| Compound | Symmetry | System | Theory | Result | experiment |
|---|---|---|---|---|---|
| ordered Hf0.5Ti0.5O2 | Pm | on the lattice of HfZrO4 | HSEsol | calculated smallest direct gap 4.047 eV; hole mass (harmonic mean over directions) 1.175 m_e | - |
| O5Sr2Ti2 | P4/mmm | - | HSE12s | volume 12.8 Å³/atom | - |
| ordered Hf0.25Zr0.25Ti0.5Se2 | - | free-standing 2D crystal | DFT-HSE06 | ionization potential 5.79 eV | - |
| CoNiS3 | R-3 | - | optB88-vdW | volume 14.7 Å³/atom | - |
| TePCl | P3m1 | - | GLLB-SC | electron effective mass 0.22 m_e | - |
| C10H2I2O2S2 | P21/c | at 1.5 GPa | r²SCAN+D3(BJ) | longest distance from O to its first shell of neighbours 1.227 Å; change in volume -9.276 % | - |
| AgPt3Zn2 | P4/mmm | - | GAM | density of states within about 0.2 eV of the Fermi level 0.287 states/eV per atom | - |
| Cu2O2Sr | I41/amd | - | GW (G0W0 from PBEsol) | calculated smallest direct gap 2.521 eV | band gap 3.2 eV (p-type) |